First-principles data

Task: estimate the HSE06 on r2SCAN geometries result for an In atom (bonded to 5 O; 3.26 Å from the defect) at interstitial H (charge -1; as a hydroxyl; nearest metals Zn at 2.4 Å, Zn at 2.5 Å, Zn at 2.6 Å, In at 3.3 Å and Ga at 3.4 Å) in reduced-density amorphous InGaZnO$_{4}$ (ρ = 5.53 g cm⁻³) (remark: such values missed their lab check, which had only other elements; a learned potential made the glass; it may ionize in a larger cell; metals trap two of the electrons, and in HSE06 such forms are almost never as stable as charge +1; includes a lasting rearrangement of the glass).
Answer: C_Q(¹¹⁵In) -282 MHz